crystal; space group; case; functional; remark; result; measured
WMo2ReSe8; Pmm2; -; GFN1-xTB (tight binding); doubtful: it relaxed to a cell whose proportions differ from the given one's by over 8%; lowest q = 0 optical phonon frequency ν_opt (minus sign if imaginary) 17.33 cm^-1; -
AlB2-type NbB2; P6/mmm; +2% uniaxial strain along [0001], other dimensions held; SevenNet-l3i5 (machine-learned potential); -; lowest q = 0 optical phonon frequency ν_opt (minus sign if imaginary) 304.0 cm^-1; -
magnesia; No. 225; ε_biax = +2% in the (001) plane; DFT (PBEsol); -; "lowest q = 0 optical phonon frequency ν_opt (minus sign if imaginary) 330.6 cm^-1; ε_∞ (isotropic average) 3.201; long-wavelength index of refraction (isotropic average) 1.789; linear birefringence (e-ray index minus o-ray index) -0.022"; unstrained MgO (Fm-3m): electronic permittivity = 3 (from n squared), refractive index = 1.73 (at 589 nm)
Y3InC; No. 221; ε_biax = -1.2% in the (110) plane; DFT (r2SCAN); -; lowest q = 0 optical phonon frequency ν_opt (minus sign if imaginary) 98.94 cm^-1; -
Sn2SeTe; R-3m; at 6 GPa; DFT (PBE); -; lowest q = 0 optical phonon frequency ν_opt (minus sign if imaginary) 62.61 cm^-1; -
HfNb3O8; No. 71; -; MACE-MPA-0 (machine-learned potential); -; lowest q = 0 optical phonon frequency ν_opt (minus sign if imaginary) 69.35 cm^-1; -
HfSiO4; Cmmm; -; DFT (PBE); -; lowest q = 0 optical phonon frequency ν_opt (minus sign if imaginary) 149.8 cm^-1; -
PtCoSe2; No. 166; -; PET-OMAD-S (machine-learned potential); -; lowest q = 0 optical phonon frequency ν_opt (minus sign if imaginary) 60.08 cm^-1; -
PbSiC2; P-4m2; -; DFT (PBE); -; lowest q = 0 optical phonon frequency ν_opt (minus sign if imaginary) 186.9 cm^-1; -
Ga2SeS; No. 160; -; PET-OMat-S+D3(BJ) (machine-learned potential); -; lowest q = 0 optical phonon frequency ν_opt (minus sign if imaginary) 60.18 cm^-1; -
InGaS2; -; sheet, fixed InGaSe2 cell; DFT-LDA; -; lowest q = 0 optical phonon frequency ν_opt (minus sign if imaginary) 54.87 cm^-1; -
PbBi2ZrO6; No. 121; -; SevenNet-l3i5 (machine-learned potential); -; lowest q = 0 optical phonon frequency ν_opt (minus sign if imaginary) -258.9 cm^-1; -